DFT results

Within LDA, the (101) facet of PtGaSi (space group No. 129) (10.1 Å film) is found to have an E_vac − EF of 4.95 eV.
The (100) surface of InBi3Te4 (space group I4/mmm) (12.8 Å film) was studied in HSE03, where its E_vac − EF equals 4.14 eV.
Within MS-PBEl, the (100) surface of Co4Ni (space group C2/m) (7.1 Å film) is found to have an E_vac − EF of 4.44 eV.
Within r²SCAN, the (11-20) facet of Sc2InSe (space group No. 194) (9.1 Å film) is found to have an E_vac − EF of 3.05 eV.
Within LDA, the (11-20) surface of BaSrPtGe (space group R3m) (4.4 Å film) is found to have an E_vac − EF of 2.94 eV.
The (010) facet of Ba4Ag2O (space group No. 11) (11.7 Å film) was studied in r²SCAN, where its E_vac − EF equals 2.27 eV.
The (100) surface of BaCuAs (space group I41md) (11.0 Å film) was studied in optB88-vdW, where its E_vac − EF equals 3.29 eV.
The (10-11) facet of Ti2Cr2C3 (space group No. 166) (5.1 Å film) was studied in r²SCAN (remark: doubtful), where its E_vac − EF equals 4.44 eV.
Within HSE, the (11-20) facet of BaLa2Co (space group No. 164) (6.1 Å film) is found to have an E_vac − EF of 2.43 eV.
Within r²SCAN, the (11-20) surface of Na2TaVSe4 (space group P-6m2) (5.2 Å film) is found to have an E_vac − EF of 4.12 eV.
Within r²SCAN, the (10-11) facet of SrOs2O6 (space group No. 162) (10.2 Å film) is found to have an E_vac − EF of 4.52 eV.
The (11-20) facet of SrAu3 (space group No. 166) (9.3 Å film) was studied in r²SCAN (remark: doubtful), where its E_vac − EF equals 4.20 eV.
Within r²SCAN, the (11-20) surface of Zr2W2C3 (space group R-3m) (4.7 Å film) is found to have an E_vac − EF of 3.47 eV.
Within LDA, the (110) facet of Y4CN (space group No. 74) (10.0 Å film) is found to have an E_vac − EF of 2.18 eV.
A (010) film of YPtAg (about 14 Å thick (on the ordered crystal's own axes), with Lu for the outermost Y) was studied in GGA-PBEsol, where its E_vac − EF equals 2.96 eV.
Within GGA-PBEsol, the (110) surface of MnFe2PtNi2 (space group P4mm) (7.4 Å film) (remark: not the ground state) is found to have an E_vac − EF of 4.74 eV.
Within GGA-PBEsol, the (110) facet of Y3ScIr4 (space group No. 123) (4.6 Å film) is found to have an E_vac − EF of 3.57 eV.
The (110) facet of YSc2Cu (space group No. 63) (8.5 Å film) was studied in r2SCAN+rVV10, where its E_vac − EF equals 3.43 eV.
Within WC, the (100) surface of HfSnSe2Te2 (space group C2/m) (18.6 Å film) is found to have an E_vac − EF of 5.28 eV.
Within rev-vdW-DF2, a two-dimensional (2D) nanosheet of Hf3SnSe6Te2 (space group No. 8) (1 layer) (remark: doubtful) is found to have an E_vac − EF of 5.55 eV.
A (110)-cut slab of MgIrZn (about 9 Å thick, with Al for the outermost Mg) was studied in HISS+SOC, where its E_vac − EF equals 4.74 eV.
Within r²SCAN, a (100) film of RuAl8 (about 13 Å thick ({110} on the underlying cubic axes), with Co for the outermost Al) (remark: doubtful) is found to have an E_vac − EF of 4.38 eV.
The (001) facet of ScRu4Sn6 (space group No. 121) (9.8 Å film) was studied in r2SCAN+D3(BJ), where its E_vac − EF equals 4.78 eV.
The (10-10) facet of La3Pt2NiIn3 (space group No. 189) (13.1 Å film) was studied in HISS, where its E_vac − EF equals 2.77 eV.